V_O near the a-Al2O3/a-In3GaZn2O8 interface, 2.6 Å into the amorphous In3GaZn2O8 from interface 1, at a site bonded to 3 In + 1 Zn, Fermi level at the VBM of amorphous In3GaZn2O8, against O2 molecules
functional: HISS
remark: one site in one model; the defect moves or rebonds away from this site; a lower structure may be missing; not checked against measurements
formation energy (charge +2): -1.81 eV